Calculated properties

formula  symmetry  theory  remark  formation enthalpy [eV per atom]  experiment
Hf₄Nb₄ZnIn  Cmmm  PBEsol  -  -0.11  -
Ba₂Cd₂Au₄ZnHg  C222  PBEsol  -  -0.48  -
AgPbTeF  P4/nmm  SevenNet-l3i5 (machine-learned potential)  -  -1.01  -
CsCdTlCl6  P312  PET-MAD-S 1.6 (machine-learned potential)  -  -1.41  -
MgCoGa  I4mm  r²SCAN  -  -0.10  -
Li3YSb2  P-3m1  r²SCAN  -  -0.99  -
MnFe2Co3  P4/mmm  vdW-DF-C09  doubtful: it includes the strain energy of another functional's geometry  -0.01  -
Pd₅In₇  I4mm  PBEsol  -  -0.46  -
In₂Al₅As₄Bi₃  R3m  SCAN+rVV10  doubtful: it includes the strain energy of another functional's geometry  -0.21  -
Ba₃Mn₂O₈  R3̄m  r²SCAN  -  -2.57  -
Sr₂MgSe₃  Immm  LDA  doubtful: it includes the strain energy of another functional's geometry  -1.77  -
Cu₃Ga₃SiSe₈  P4̄  optPBE-vdW  -  -0.46  -
Zn₂IBr₃  P4̄m2  MACE-MPA-0 (machine-learned potential)  -  -0.38  -
ScCuS₂  P4̄2₁m  optB88-vdW  -  -1.46  -
BaAl₄  I4/mmm  LDA  -  -0.27  formation enthalpy -28 kcal/mol (298 K)
Pb₄SSe₂Te  P4/mmm  LDA  doubtful: it includes the strain energy of another functional's geometry  -0.45  -